Calculated properties

Q: What does transition-state theory on r2SCAN+rVV10 give for the reaction [C6H6N]* + CCTBA → [C6H6N]Co2(CO)5(C6H10)* + CO (CCTBA = dicobalt hexacarbonyl tert-butylacetylene) at a full inhibitor layer of aniline (bound by aniline → C6H6N* + ½ H2; 4.5 per nm²) on bare TiN(100) (1.78 nm² cell, gas at 10 Pa) (remark: not checked against measurements; from a constrained structure, not a true saddle; the final products' energy is unknown; with estimated vibrations)?
A: The log10 of the net rate per site in s⁻¹, ignoring competing reactions (150 °C) is -64.9, the log10 of the net rate per site in s⁻¹, ignoring competing reactions (250 °C) is -52.9 and the log10 of the net rate per site in s⁻¹, ignoring competing reactions (350 °C) is -44.8.

Task: estimate the optB88-vdW//r2SCAN+rVV10 result for the reaction O-H* + HfCl4 → O-HfCl3* + HCl on (3 OH + 1 H₂O) per 4 top Ga atoms on GaN(0001) (slab cell with a surface area of 1.05 nm²) (remark: r2SCAN+rVV10 missed its lab check on barriers; a lower path may exist; other bonds change too; the polar slab has an unscreened field; the slab has a lower form).
Answer: transition-state energy (relative to the separated reactants) -1.59 eV and largest barrier from a minimum on the path itself 0.42 eV

Task: estimate the transition-state theory on optB88-vdW//r2SCAN+rVV10 result for (cyclopentadienyl)tris(dimethylamido)hafnium adsorbed on a full inhibitor layer of (dimethylamino)dimethyl(octyl)silane (bound by SiMe2(nOct)(NMe2) → SiC11H26N* + CH3*; 1.3 per nm²) on W(110) (clean surface) (surface cell area 1.48 nm², p = 10 Pa) (remark: not checked against measurements; with estimated vibrations).
Answer: log10 of the equilibrium fractional coverage by the intact molecule, ignoring reactions (250 °C) -4.5

Task: estimate the transition-state theory on HSE06-D3(BJ)//r2SCAN+rVV10 result for the reaction O-H* + MoCl5 → O-MoCl4* + HCl at a full inhibitor layer of trimethoxy(propyl)silane (bound by Si(nPr)(OMe)3 + H* → SiC5H13O2* + CH4O; 2.3 per nm²), less one molecule per cell, on monoclinic ZrO₂(-111), hydroxylated (4.5 bridging OH per nm²) (surface cell area 1.33 nm², p = 10 Pa) (remark: not checked against measurements; other bonds change too; with estimated vibrations).
Answer: log10 of the net rate per site in s⁻¹, ignoring competing reactions (250 °C) 4.1, log10 of the net rate per site in s⁻¹, ignoring competing reactions (400 °C) 4.1 and log10 of the net rate per site in s⁻¹, ignoring competing reactions (550 °C) 4.0

Task: estimate the transition-state theory on HSE06-D3(BJ)//r2SCAN+rVV10 result for the reaction [C5H7O2]* + Hf(MeCp)2Me2 → Me* + [C5H7O2]Hf(MeCp)2Me* (Hf(MeCp)2Me2 = dimethylbis(methylcyclopentadienyl)hafnium) at a full inhibitor layer of acetylacetone (enol) (bound by Hacac + OH* → C5H7O2* + H2O; 3.3 per nm²), less one molecule per cell, on a-HfO₂ (6.7 OH/nm²) (surface cell area 1.19 nm², p = 10 Pa) (remark: not checked against measurements; an unconfirmed saddle; one patch of a glass that a learned potential made; with estimated vibrations).
Answer: log10 of the rate constant of the reaction from the adsorbed state in s⁻¹ (250 °C) -8.9

Task: estimate the transition-state theory on r2SCAN+rVV10 (no better than guessing on published processes) result for the initial uptake of Hf(NO3)4 with no inhibitor on bare cubic TaN(100), distorted versus amorphous SiO2 with 4.1 OH per nm² (gas-phase precursor at a pressure of 10 Pa) (remark: this method missed its lab check on sticking probabilities; first steps on ideal surfaces, not a film's selectivity; one patch of a glass that a learned potential made; the slab has a lower form; this approach missed its lab check on selectivity; uptake on TaN(100) may be too high).
Answer: log10 of the uptake rate on TaN(100) over that on SiO2 (250 °C) 2.6 and log10 of the uptake rate on TaN(100) over that on SiO2 (350 °C) 3.2

Task: estimate the transition-state theory on optB88-vdW//r2SCAN+rVV10 result for the reaction Co(CO)3(NO) → Co(CO)2(NO)* + CO* on bare Co(0001) (0.84 nm² cell, gas at 10 Pa) (remark: r2SCAN+rVV10 missed its lab check on sticking probabilities).
Answer: log10 of the rate constant of the reaction from the adsorbed state in s⁻¹ (250 °C) 12.1

Q: What does r2SCAN+rVV10 give for the reaction Mo(CO)6 → MoC6O6(NH2)* (in which the surface's Si-N bond parts, with what it took from the surface in brackets) on NH₂-functionalized α-cristobalite SiO₂(101) (4.9 groups nm⁻²) (slab cell with a surface area of 1.63 nm²) (remark: the slab has a lower form; the surface is metastable, as it has a lower form)?
A: The length of the new O-Si bond in the product is 1.64 Å and the length of the new C-N bond in the product is 1.31 Å.

Q: What does rev-vdW-DF2//r2SCAN+rVV10 give for the reaction AlCl3 → AlCl* + Cl* + Cl* on Mo(110) (clean surface) (slab cell with a surface area of 1.12 nm²) (remark: not checked against measurements)?
A: The reaction energy (from the separated reactants to the adsorbed products) is -3.55 eV.

Q: What does HSE06-D3(BJ)//r2SCAN+rVV10 give for the reaction O-[C6H11]* + MoO2Cl2 → O-MoOCl2(O[C6H11])* at a full inhibitor layer of 3-hexyne (bound by hexyne + H* → C6H11*; 2.8 per nm²) on wurtzite CoO(0001) with 5.7 bridging OH per nm² (a model of cobalt's native oxide) (1.40 nm² cell) (remark: not checked against measurements)?
A: The reaction energy (from the separated reactants to the adsorbed products) is -0.32 eV.

Task: estimate the transition-state theory on HSE06-D3(BJ)//r2SCAN+rVV10 result for the reaction Mo(CO)6 → Mo(CO)5* + CO at a full inhibitor layer of octylphosphonic acid (bound by OctPO3H2 → OctPO3H2*; 4.5 per nm²), less one molecule per cell, on a-Al₂O₃ (7.2 OH/nm²) (surface cell area 1.11 nm², p = 10 Pa) (remark: not checked against measurements; a higher saddle may lie on the way; an unconfirmed saddle; one patch of a glass that a learned potential made; the reference layer relaxed to a lower form; the separated products may be too high; the slab has a lower form; with estimated vibrations).
Answer: log10 of the net rate per site in s⁻¹, ignoring competing reactions (150 °C) -24.7, log10 of the net rate per site in s⁻¹, ignoring competing reactions (250 °C) -20.0 and log10 of the net rate per site in s⁻¹, ignoring competing reactions (350 °C) -16.8

Task: estimate the r2SCAN+rVV10 result for MoCl5 adsorbed on a full inhibitor layer of 3-hexyne (bound by hexyne → C6H9* + H*; 2.6 per nm²), less one molecule per cell, on pristine C54-TiSi₂(001) (slab cell with a surface area of 1.57 nm²) (remark: not checked against measurements; the slab has a lower form).
Answer: molecular adsorption energy (negative if bound) -6.09 eV

Q: What does transition-state theory on HSE06-D3(BJ)//r2SCAN+rVV10 give for the reaction Mo(NMe2)3* + H2 → MoH(NMe2)2* + HNMe2 on β-Si3N4(0001) with 6.0 OH and 6.0 NH per nm², carrying the product of O-H* + Mo(NMe2)4 → O-Mo(NMe2)3* + HNMe2 (surface cell area 1.50 nm², p = 10 Pa) (remark: not checked against measurements; the precursor's own reaction is doubtful; the slab has a lower form)?
A: The log10 of the reverse rate constant in s⁻¹ (250 °C) is 6.3 and the log10 of the reaction probability per collision (250 °C) is -14.2.

Task: estimate the rev-vdW-DF2//r2SCAN+rVV10 result for the reaction MoO2Cl2 → MoOCl2* + O* at a full inhibitor layer of (dimethylamino)trimethylsilane (bound by SiMe3(NMe2) → SiC5H14N* + ½ H2; 0.9 per nm²) on bare NiSi(010), in the setting Pnma, whose b is the shortest axis (1.13 nm² cell) (remark: not checked against measurements; the slab has a lower form).
Answer: reaction energy (from the separated reactants to the adsorbed products) -2.62 eV

Q: What does transition-state theory on rev-vdW-DF2//r2SCAN+rVV10 give for the reaction HfCp2Me2 → C12H15Hf* + H* (by C-H scission; HfCp2Me2 = bis(cyclopentadienyl)dimethylhafnium) at a full inhibitor layer of acetic acid (bound by AcOH → C2H3O2* + ½ H2; 7.6 per nm²), less one molecule per cell, on Ru(0001) (clean surface) (surface cell area 1.57 nm², p = 10 Pa) (remark: not checked against measurements; a higher saddle may lie on the way; a product has no bond to the surface, and might desorb; from a constrained structure, not a true saddle; includes a rearrangement of the surface; other bonds change too; the inhibitors move aside, over an unknown barrier; with estimated vibrations)?
A: The log10 of the net rate per site in s⁻¹, ignoring competing reactions (150 °C) is -32.7, the log10 of the net rate per site in s⁻¹, ignoring competing reactions (250 °C) is -27.1 and the log10 of the net rate per site in s⁻¹, ignoring competing reactions (350 °C) is -23.3.

Q: What does RPBE//r2SCAN+rVV10 give for bis(acetylacetonato)dioxomolybdenum adsorbed on Pt(111) (clean surface) (slab cell with a surface area of 1.67 nm²) (remark: not checked against measurements; its electronic state is in doubt)?
A: The molecular adsorption energy (negative if bound) is 1.92 eV.

Task: estimate the r2SCAN+rVV10 result for the reaction MoOF3* + H2 → MoHOF2* + HF on disordered RuO2 layer on Ru(0001), with 3.8 OH per nm² (a model of ruthenium's native oxide), carrying the product of O-H* + MoOF4 → O-MoOF3* + HF (slab cell with a surface area of 1.57 nm²) (remark: one patch of a glass that a learned potential made).
Answer: H-F distance at the transition state (a bond that the reaction forms) 1.10 Å, Mo-H distance at the transition state (a bond that the reaction forms) 1.91 Å, H-H distance at the transition state (a bond that the reaction breaks) 1.07 Å, Mo-F distance at the transition state (a bond that the reaction breaks) 2.46 Å, lower bound on the transition state's imaginary frequency 392 cm-1 and zero-point correction to the transition-state energy (relative to the separated reactants) 0.10 eV

Task: estimate the optB88-vdW//r2SCAN+rVV10 result for the reaction RuH(dmpd)* + H2 → RuH2* + Hdmpd on Si(100)-(2×1), with one H on each dimer atom, carrying the product of Si-H* + Ru(dmpd)2 → Si-Ru(dmpd)* + Hdmpd (with further changes of bonds) (slab cell with a surface area of 1.18 nm²) (remark: not checked against measurements; a higher saddle may lie on the way; includes a rearrangement of the surface; other bonds change too; the precursor's own reaction is doubtful).
Answer: activation barrier (from the adsorbed state) 0.98 eV

Q: What does r2SCAN+rVV10 give for MoCl5 adsorbed on a full inhibitor layer of acetic acid (bound by AcOH + OH* → C2H3O2* + H2O; 4.1 per nm²), less one molecule per cell, on OH-terminated a-MoO₃ (4.1 OH/nm²) as a model for molybdenum native oxide (slab cell with a surface area of 1.46 nm²) (remark: one patch of a glass that a learned potential made; the reference layer relaxed to a lower form)?
A: The shortest distance from the molecule's Mo to the surface's O is 2.06 Å, the height of the precursor's Mo above the undisturbed layer's top heavy atom is 0.9 Å and the net Bader charge of the adsorbed molecule is -0.03 e.

Q: What does transition-state theory on HSE06-D3(BJ)//r2SCAN+rVV10 give for the reaction Si-H* + Ru(tmm)(CO)3 → Si-Ru(CO)3(tmm·H)* (Ru(tmm)(CO)3 = tricarbonyl(trimethylenemethane)ruthenium) on 4H-SiC(0001), with one H on each top Si atom (0.98 nm² cell, gas at 10 Pa) (remark: r2SCAN+rVV10 missed its lab check on sticking probabilities; on the hexagonally stacked one of this polytype's two terraces; with estimated vibrations)?
A: The log10 of the rate constant of the reaction from the adsorbed state in s⁻¹ (250 °C) is -6.0.

Q: What does r2SCAN+rVV10 give for MoF6 adsorbed on dimerized (100) face of Si₀.₅Ge₀.₅ (2×1 reconstruction, every dimer atom singly H-terminated) (slab cell with a surface area of 1.22 nm²) (remark: an electron probably moves on adsorption; one random arrangement of the alloy)?
A: The change in the cell's dipole moment on adsorption (positive if its positive end points outward) is -0.69 e Å, the zero-point correction to the adsorption energy is -0.02 eV and the harmonic entropy of adsorption (250 °C, 1 bar) is -131 J/(mol K).

Task: estimate the optB88-vdW//r2SCAN+rVV10 result for the reaction BuSH → SBu* + H* (by S-H scission, on the surface's metal atoms; BuSH = butanethiol) on clean distorted cubic-phase TaN(100) (slab cell with a surface area of 1.54 nm²) (remark: r2SCAN+rVV10 missed its lab check on barriers; a structure isn't fully relaxed; its electronic state is in doubt; the ideal slab's distortion is peculiar to this cell).
Answer: activation barrier (from the adsorbed state) 0.16 eV and transition-state energy (relative to the separated reactants) -1.16 eV

Task: estimate the rev-vdW-DF2//r2SCAN+rVV10 result for the reaction Hf(NMe2)4 → C8H23HfN4* + H* (by C-H scission; Hf(NMe2)4 = tetrakis(dimethylamido)hafnium) at a full inhibitor layer of octylphosphonic acid (bound by OctPO3H2 → PC8H18O3* + ½ H2; 5.4 per nm²) on Cu(111) (clean surface) (slab cell with a surface area of 1.48 nm²) (remark: not checked against measurements; a structure isn't fully relaxed; a surface atom is drawn up, over an unknown barrier; from a constrained structure, not a true saddle; its electronic state is in doubt; the inhibitors move aside, over an unknown barrier).
Answer: transition-state energy (relative to the separated reactants) 4.66 eV and activation barrier (from the adsorbed state) 5.13 eV

Q: What does transition-state theory on rev-vdW-DF2//r2SCAN+rVV10 give for bis(ethylcyclopentadienyl)ruthenium adsorbed on a full inhibitor layer of butanethiol (bound by BuSH → C4H9S* + ½ H2; 6.5 per nm²) on bare NiAl(110) (0.92 nm² cell) (remark: not checked against measurements; crowded by its periodic images; with estimated vibrations)?
A: The log10 of the rate constant of molecular desorption in s⁻¹ (150 °C) is 11.8 and the log10 of the rate constant of molecular desorption in s⁻¹ (250 °C) is 13.0.

Q: What does transition-state theory on optB88-vdW//r2SCAN+rVV10 give for the reaction Ru(tmm)(CO)3 → RuC7H6O3* (in which the surface's O-H bond parts; Ru(tmm)(CO)3 = tricarbonyl(trimethylenemethane)ruthenium) at a full inhibitor layer of (dimethylamino)trimethylsilane (bound by SiMe3(NMe2) + H* → SiC3H9* + C2H7N; 2.8 per nm²) on OH-terminated wurtzite ZnO(0001) with a bridging hydroxyl density of 5.6 nm⁻² (surface cell area 1.44 nm², p = 10 Pa) (remark: not checked against measurements; the polar slab has an unscreened field; with estimated vibrations)?
A: The Arrhenius activation energy of the reaction from the adsorbed state (250 °C) is 1.84 eV, the log10 of the rate constant of the reaction from the adsorbed state in s⁻¹ (250 °C) is -4.7, the log10 of the reverse rate constant in s⁻¹ (250 °C) is 12.3 and the log10 of the forward rate per site in s⁻¹, ignoring the reverse reaction (250 °C) is -14.3.